Calculated properties

Within HSE06, as a correction to r2SCAN+rVV10, the (001) surface of RbLi2Bi2SbSe3S3 (C2/m) is found to have an ionisation energy by HSE06 at the most stable face of 2.32 eV and an electron affinity by HSE06 of 0.56 eV.

The (112̄) surface plane of HgAg₂GeSe₃S (#8) was studied in HSE06, as a correction to r2SCAN+rVV10 (remark: a learned potential puts a cut that couldn't be used 0.07 J/m² lower), where its ionisation energy by HSE06 at the most stable face equals 5.84 eV and its electron affinity by HSE06 equals 4.99 eV.

The (0001) surface of MgWMoN4H2 (P3m1) was studied in HSE06, as a correction to r2SCAN+rVV10, where its ionisation energy by HSE06 at the most stable face equals 2.10 eV and its electron affinity by HSE06 equals 0.69 eV.

The (001) surface plane of Ge₃Se₅F₂ (#4) was studied in HSE06, as a correction to r2SCAN+rVV10, where its ionisation energy by HSE06 at the most stable face equals 7.63 eV and its electron affinity by HSE06 equals 5.34 eV.

Within HSE06, as a correction to r2SCAN+rVV10, the (001) surface plane of HfNF (#59) is found to have an ionisation energy by HSE06 at the most stable face of 5.99 eV and an electron affinity by HSE06 of 2.52 eV.

Within HSE06, as a correction to r2SCAN+rVV10, the (010) surface plane of FeGeSi₃₀ (#1) is found to have an ionisation energy by HSE06 at the most stable face of 5.19 eV and an electron affinity by HSE06 of 3.97 eV.

Within HSE06, as a correction to r2SCAN+rVV10, the (0001) surface of WMoN4H4 (P-6m2) is found to have an ionisation energy by HSE06 at the most stable face of 2.95 eV and an electron affinity by HSE06 of 0.86 eV.

Within HSE06, as a correction to r2SCAN+rVV10, the (110) surface plane of Sc₃YC₃ (#198) is found to have an ionisation energy by HSE06 at the most stable face of 3.45 eV and an electron affinity by HSE06 of 2.29 eV.

Within HSE06, as a correction to r2SCAN+rVV10, the (110) surface of TlAl3P4S16 (P-4) is found to have an ionisation energy by HSE06 at the most stable face of 7.26 eV and an electron affinity by HSE06 of 4.58 eV.

Within HSE06, as a correction to r2SCAN+rVV10, the (001) surface of K2SeS4 (P212121) is found to have an ionisation energy by HSE06 at the most stable face of 4.78 eV and an electron affinity by HSE06 of 2.32 eV.

The (010) surface plane of Al₂InAs₃ (#9) was studied in HSE06, as a correction to r2SCAN+rVV10, where its ionisation energy by HSE06 at the most stable face equals 5.60 eV and its electron affinity by HSE06 equals 3.54 eV.

Within HSE06, as a correction to r2SCAN+rVV10, the (113) surface plane of Sr₈K₂Te₉ (#10) (remark: about 0.4 eV more on a face of like energy) is found to have an ionisation energy by HSE06 at the most stable face of 4.59 eV and an electron affinity by HSE06 of 2.56 eV.

The (001) surface of Cd4(SH)S3Br (P21/m) was studied in HSE06, as a correction to r2SCAN+rVV10, where its ionisation energy by HSE06 at the most stable face equals 7.48 eV and its electron affinity by HSE06 equals 4.91 eV.

The (001) surface plane of Ta₂SrBa₂O₅N₂ (#139) was studied in HSE06, with the vacuum from r2SCAN, where its ionisation energy by HSE06 at the most stable face equals 3.27 eV and its electron affinity by HSE06 equals 1.02 eV.

Within HSE06, as a correction to r2SCAN+rVV10, the (001) surface of Hg2SiS4 (I-42m) (remark: about 0.4 eV less on a face of like energy; the crystal distorts in a learned potential) is found to have an ionisation energy by HSE06 at the most stable face of 6.73 eV and an electron affinity by HSE06 of 4.65 eV.

The (010) surface plane of Y₂Sc₂O₆H₂Se (#65) was studied in HSE06, as a correction to r2SCAN+rVV10 (remark: the crystal distorts in a learned potential), where its ionisation energy by HSE06 at the most stable face equals 3.28 eV and its electron affinity by HSE06 equals 0.78 eV.